Task: estimate the DFT-PBEsol result for rhombohedral Pb4S2SeTe (R3m) (R3m ordering, 10% unlike pairs).
Answer: energy measured from that of the R-3m ordering with an unlike-pair fraction of 40% 0.930 meV atom⁻¹

Q: What does PET-OMat-S (machine-learned potential) give for rhombohedral SrBi2S4 (R-3m) (R-3m ordering, 20% unlike pairs) (remark: doubtful: it includes the strain energy of another functional's geometry)?
A: The energy measured from that of the R-3m ordering with an unlike-pair fraction of 40% is 184.1 meV atom⁻¹.

Task: estimate the PET-OMat-S (machine-learned potential) result for rhombohedral Cr2TaNbC4 (R-3m) (R-3m ordering, 20% unlike pairs).
Answer: energy measured from that of the R-3m ordering with an unlike-pair fraction of 40% -0.963 meV atom⁻¹

Q: What does DFT (LDA) give for GeBi2Te4 (R3m) (R3m order with 30% unlike pairs) (remark: doubtful: it includes the strain energy of another functional's geometry)?
A: The energy measured from that of the R-3m ordering with an unlike-pair fraction of 40% is 9.552 meV atom⁻¹.